r2SCAN+rVV10 run on freestanding (111)-oriented HfO2 thin film 5 cation layers thick, cut from the ferroelectric orthorhombic Pca2_1 phase, polar axis c, with 1 × (Cl⁻ added on the positive face and H⁺ added on the negative face) per 45 Å² cell (remark: not checked against measurements) finished: surface stress component parallel to the 7.11 Å lattice vector (positive = tensile) = 4.81 N/m, τ_⊥ (surface stress normal to the 7.11 Å cell edge, tension positive) = 2.76 N/m, magnitude of the surface stress f_xy (x along the 7.11 Å cell edge) = 0.09 N/m